formula  system  theory  remark  result
α-LiBi  germanium at the bismuth position (Ge_Bi), 1 in 16  r2SCAN  -  ⟨dNN⟩ (dopant site, 12-fold coordination) 3.104 Å; per-atom volume change ΔV/V0 -1.673 %
cubic perovskite BZO  calcium at the barium position (Ca_Ba), 1 in 8  PBEsol  doubtful: the result may have an error that comes from the set-up or the analysis  ⟨dNN⟩ (dopant site, 12-fold coordination) 2.929 Å